Computed values

Formula & Space group & Case & Functional & Result \\
\hline
ThSiC$_{2}$ & P2$_{1}$2$_{1}$2$_{1}$ & - & HSE06 & theoretical least direct gap 1.51 eV; theoretical band gap with spin-orbit coupling 1.10 eV \\
GeSi17C18 & Cm & (010) surface & HSE06, as a correction to r2SCAN+rVV10 & ionisation energy by HSE06 6.33 eV; electron affinity by HSE06 3.13 eV \\